Computed values

In3Te2S [P-3m1], under biaxial strain of -0.75% in the (0001) plane
functional: r2SCAN
calculated band gap: 0.00 eV

B20 CoSi, pressurized to 2 GPa
functional: MACE-MPA-0 (machine-learned potential)
atomic volume: 10.7 A^3/atom

B4N3As [P-6m2]
functional: PET-OMat-S+D3(BJ) (machine-learned potential)
formation energy: 0.20 eV per atom

ZrCl4 [P2/c], under biaxial strain of +2.4% in the (010) plane
functional: HSE06@PBE
calculated minimum direct band gap: 5.231 eV

Zr4Ir7Co [C2/m]
functional: PBEsol
atomic volume: 16.1 A^3/atom

InAlO3 [I4/mcm]
functional: SevenNet-0 (machine-learned potential)
remark: without LO-TO splitting
top zone-centre optical mode: 878 cm⁻¹

MoTaS4, sheet
functional: PBE
density of electronic states g(E) within roughly 0.2 eV on either side of the Fermi level: 0.445 states/eV per atom

K2Na3Ag3Se4 [Cm], under biaxial strain of +2% in the (001) plane
functional: PBE
remark: doubtful
directionally averaged hole effective mass (harmonic mean): 0.844 m_e

Cs4ZnCl6 [Im-3m]
functional: PET-MAD-S 1.6 (machine-learned potential)
minimum optical phonon frequency ω_min at the Γ point (imaginary modes negative): 45.56 cm⁻¹

In2NSb [P3m1]
functional: PBEsol
atomic volume: 23.4 A^3/atom

FeZnTi2O6 [P1]
functional: PBE+U
formation energy: -2.76 eV per atom

ReAg2Cl6 [R-3], -2.4% equibiaxial strain in (0001), other strain components zero
functional: HSE06@PBE
largest on-site spin moment: 2.122 Bohr magnetons

ordered Al0.5Ga0.5F3 [R-3]
functional: MACE-MPA-0 (machine-learned potential)
atomic volume: 12.0 A^3/atom

HfNb3Si4 [Pmmm]
functional: PET-OMAD-S (machine-learned potential)
formation energy: -0.44 eV per atom

Nb2TiCrN4 [P2/m]
functional: PBEsol
magnetic moment per atom: 0.00 μB/atom

Si4GeC3 [P-43m]
functional: r2SCAN
atomic volume: 12.7 A^3/atom